{"compound": "HfSiO4", "space_group": "I41/amd", "system": "F–La complex (FO–LaHf), most favourable atomic arrangement for each defect charge", "method": "HSE", "remark": "not checked against measurements", "ΔV_rel (q = +1, E_F = E_V) [Å³]": 18.4, "charge-state +1 relaxation volume, Fermi level pinned to the conduction band edge [Å³]": 22.4}
{"compound": "tetragonal TiSrO3", "space_group": "I4/mcm", "system": "substitutional Ir impurity at the Ti site (IrTi), charge +1, spin 1, about C1 symmetry, nucleus: O with 1 Ir at 1.96 Å, 1 Ti at 2.00 Å and 2 Sr at 2.65 to 2.75 Å, 1.96 Å from the atom with the most spin, mean of 2 alike", "method": "HSE", "remark": "some of the distortion may be the host's own", "¹⁷O Fermi contact term [MHz]": -2.04, "A_dip(¹⁷O) (A∥ = A_iso + 2A_dip) [MHz]": -5.68, "nuclear quadrupole coupling constant of ¹⁷O [MHz]": -6.19, "asymmetry parameter η": 0.35, "net unpaired spin inside the atomic Voronoi polyhedron [electrons]": 0.063, "integrated s spin density inside the atomic PAW sphere [electrons]": 0.001}
{"compound": "bare AlN(10-10)", "system": "surface N atom (bonded to 3 Al, and to Si of the adsorbate; 0.2 Å above the adsorbate-free surface's top heavy atom) beside reacted SiHCl3 (split into Cl2HSi (on Al and N) and Cl (on Al)), coverage 1.08 per nm²", "method": "r2SCAN+rVV10", "remark": "other products may be lower", "minimum bond distance r_min(N–Al) [Å]": 1.96, "longest N–Al bond length [Å]": 1.98, "substrate–adsorbate bond distance d(N–Si) [Å]": 1.72}
{"compound": "near-interface C interstitial in the nitrided SiO2/4H-SiC(11-20) stack", "system": "2.3 Å into the 4H-SiC from interface 2, bonded to 1 C + 1 N + 1 Si at charge +2, bonded to 4 Si at charge -1", "method": "HSE", "remark": "one site in one model; one charge is only metastable; the defect moves or rebonds away from this site; its depth differs with its charge; this method missed its lab check; includes rebonding", "vertical (+2 → +1) level relative to the valence band maximum of 4H-SiC [eV]": 1.83, "Franck-Condon relaxation energy in charge state +1 after the vertical transition from +2 [eV]": 2.07, "offset ΔQ of the potential energy minima in the configuration coordinate diagram, +2/+1 [amu^½ Å]": 17.9}
{"compound": "P on Si's site with added H near the interface of HfO2/SiO2 on Si(001)", "system": "at a depth of 3.1 Å in Si, measured from interface 1 between its upper (001) face and SiO2", "method": "TASK", "remark": "one site in one model; one charge is only metastable; the passivant doesn't stay bonded at the defect; the same calculation in HSE06 missed its lab check", "(+2/+1) charge transition level above the Si VBM [eV]": -0.07, "(+2/0) charge transition level above the Si VBM [eV]": -0.11, "(+1/0) charge transition level above the Si VBM [eV]": -0.15}
{"compound": "rutile SnO2", "space_group": "P42/mnm", "system": "Os on Sn's site, charge +3, spin 1/2, about D2h symmetry, nucleus: Sn with 6 O at 2.03 to 2.18 Å, 3.24 Å from the atom with the most spin, mean of 2 alike", "method": "r2SCAN on HSE06 geometries", "net unpaired spin inside the atomic Voronoi polyhedron [electrons]": 0.021}
{"compound": "amorphous oxide of Ga and Zn in the atomic ratio 1:2", "system": "Zn atom (bonded to 4 O; to 5 O without the defect; 3.94 Å from the defect) at interstitial H (charge +1; as a hydroxyl; nearest metals Ga at 2.4 Å, Zn at 2.5 Å, Zn at 2.5 Å, Zn at 2.7 Å and Zn at 2.7 Å)", "method": "r²SCAN", "remark": "such values missed their lab check; a learned potential made the glass; includes a lasting rearrangement of the glass", "zinc-67 quadrupolar coupling C_Q [MHz]": -15.4, "electric field gradient asymmetry parameter": 0.73}
{"compound": "hydrolytic cleavage of the molybdenum–oxygen bond of the MoO3 model compound MoO2(OH)-OMoO2OH by H3O⁺ in aqueous acid", "system": "explicit solvation by 4 extra waters, 1 molar etchant, hydrolytic mechanism", "method": "ωB97M-V/C-PCM//B3LYP-D4", "remark": "this method missed its lab check; includes the metal's uptake of water; the metal may hold too few waters; forms with a further bridge, which can be much lower, were left out", "Gibbs energy change ΔG for forming the prereaction complex from the separated reactants at 25 °C [kJ mol⁻¹]": -7.4, "Gibbs free energy of activation for Mo–O bond cleavage at 25 °C relative to the separated reactants [kJ mol⁻¹]": 23.9, "ΔG_PC relative to isolated reactants (T = 25 °C) [kJ mol⁻¹]": 18.1}
{"compound": "CuAu-I ordered GaInAs2", "space_group": "P-4m2", "system": "Te–vacancy complex (TeAs–VIn), alloy with ordered site occupancies, energetically preferred defect structure taken separately for each charge", "method": "DD-r2SCAN", "remark": "not checked against measurements", "(-/2-) level relative to the valence band maximum [eV]": 0.47, "d(E_T − E_V)/dp, -1/-2 level [meV/GPa]": 4, "d[E_C − ε(-1/-2)]/dP [meV/GPa]": 95}
{"compound": "AlFe", "space_group": "Pm-3m", "system": "shear plane (110), shear direction [001], remaining stresses zero", "method": "r²SCAN", "remark": "this method missed its lab check; a lower, probably false magnetic state was set aside; run without spin, though a magnetic state lies lower at the highest stress; in r2SCAN an instability sets in before the peak", "theoretical shear strength at the first true-stress peak [GPa]": 24.1, "ideal-strength-to-shear-modulus ratio": 0.148}
{"compound": "initially bare GaAs(110), after adsorbing 8.9 F per nm²", "system": "reaction F(g) → F(surface), 1.35 nm² cell", "method": "rev-vdW-DF2//r2SCAN+rVV10", "remark": "r2SCAN+rVV10 missed its lab check on metals; a rebuilt layer, which a real surface needn't reach", "mean reaction energy between zero coverage and this coverage [eV]": -4.50}
{"compound": "interstitial Ge near the interface of HfO2/SiO2 on Si0.75Ge0.25(001) strained to Si", "system": "0.9 Å into the Si0.75Ge0.25 from interface 4, the lower (001) face of Si0.75Ge0.25 against SiO2, bonded to 3 O at charge +2, bonded to 2 Si at charge -1, Fermi level at the VBM of Si0.75Ge0.25, against Ge", "method": "HISS", "remark": "one site in one model; not checked against measurements", "defect formation energy in charge state +1 [eV]": 2.22, "defect formation energy in charge state 0 [eV]": 2.25, "defect formation energy in charge state -1 [eV]": 4.19}